Calculated properties

BEEF-vdW gives Fe4Co3Ni [I4/mmm] a net magnetic moment of 2.09 μB/atom.
PBEsol+SOC gives A15 V₃Si [Pm3̄n, No. 223] a density of states within about 0.2 eV of the Fermi level of 1.532 states/eV per atom.
HSE06+D3(BJ) predicts that C₁₄H₁₄B₂N₂O₁₂Pt [P1̄, No. 2] (P = 6 GPa) has a calculated band gap of 2.49 eV.
PET-OMAD-S (machine-learned potential) gives Nb₂WMo₄ [Fmm2, No. 42] (+3.6% strain along the [010] axis, no transverse cell relaxation) an energy relative to the unstrained cell of 19.74 meV/atom and a uniaxial stress, positive in tension of 10.75 GPa.
r2SCAN meta-GGA gives a nanosheet of GeSb₂Te₄ (uniaxial Δa/a0 = +2%, with a the shortest lattice vector) (remark: doubtful) an ionization energy of 5.20 eV.
EAM (force field) predicts that Ta₂NiMo₆ [C2/m, No. 12] has a lowest optical phonon at the zone centre (negative if imaginary) of 113.5 cm⁻¹.
MS-PBEl gives C₄H₉Cl₂F₃O₃PTeSb [P2₁/c, No. 14] a hole mass (harmonic mean over directions) of 3.582 m_e.
DFT (PBEsol) gives MnFe3Co [I4mm] (on the lattice of MnFe3Pt) a largest spin moment on one atom of 2.682 μB.
PET-OMAD-S+D3(BJ) (machine-learned potential) gives VNbO₅ [P4/nmm, No. 129] (ε_[100] = +0.75%, uniaxial) a volume of 12.8 Å³/atom.
DFT (PBEsol) gives AgCuAl2S4 [I-42m] (+1% biaxial strain in the (001) plane) a hole mass (harmonic mean over directions) of 0.535 m_e, an energy relative to the unstrained cell of 1.001 meV/atom and a mean in-plane stress, positive in tension of 0.862 GPa.
OFR2 predicts that LaRu₂Ge [Cmcm, No. 63] (remark: doubtful: it includes the strain energy of another functional's geometry) has a formation energy of -0.46 eV/atom.
DFT-LDA predicts that Co₄PtCu [P6̄, No. 174] has a density of states within about 0.2 eV of the Fermi level of 0.906 states/eV per atom, a spin polarisation near the Fermi level of -65.37 %, a shear modulus (Hill average) of 97.16 GPa, a Young's modulus (Hill average) of 258.8 GPa, an elastic constant C11 of 401.9 GPa and an elastic constant C12 of 219.6 GPa.